Computed values

When the rhombohedral ZnTaTiC(11$\bar{2}$0) surface (R3m) (4.6 Å thick) is calculated with SevenNet-0 (machine-learned potential), the surface energy is 2.12 J/m2.